{"compound": "Ta₂ZrAsP₂", "space_group": "Amm2", "method": "DFT-PBEsol", "longitudinal wave velocity of the polycrystalline aggregate [km s⁻¹]": 5.655, "polycrystalline shear wave velocity [km s⁻¹]": 3.198, "Debye temperature (elastic) [K]": 412.6}
{"compound": "AlNb₂Mo₃", "space_group": "Cmmm", "method": "r2SCAN+SOC", "cell volume per atom [Å^3/atom]": 16.2}